Computed values

r²SCAN+rVV10 gives an unsupported 6-cation-layer (111) slab cleaved from ferroelectric o-HfO2 (Pca21) (polar axis c, with 1 × (OH⁻ added on the positive face and H⁺ added on the negative face), doped with 1 La for Hf and 1 interstitial H per 45 Å² cell, dopants in the middle layers) (remark: not checked against measurements) an ECN_av(La) of 7.0, a mean lanthanum bond length ⟨d⟩ of 2.387 Å, a mean Bader charge q_B of lanthanum of 2.16 e, a distance between the closest pair of La and H atoms of 3.85 Å and a mean per-bond change in bond vector at large distances from the dopants of 0.02 Å.